Computed values

Crystal	Space group	Theory	net spin moment [μB/atom]
Li2HSCl	#62	r2SCAN	0.0
Ca3V2O8 (calcium orthovanadate)	#166	r2SCAN+U	0.0
BaCo2O3	Imm2	r2SCAN+U+rVV10	0.0
Hf(CN2)2 (hafnium carbodiimide)	#136	PBE	0.0
NbI5 (niobium pentaiodide)	#79	r2SCAN+rVV10	0.0
LuHf2N2	#166	r2SCAN	0.0
antiperovskite Co3CuN	-	PBE	0.8
PdB2S4	#136	r2SCAN+rVV10	0.0
ZnMn4S8	#216	PBEsol	0.0
TlHfF5	#63	r2SCAN	0.0
Li3CrF6	C2/m	r2SCAN+U	0.3
LiLu2SbO6	#14	HSE06	0.0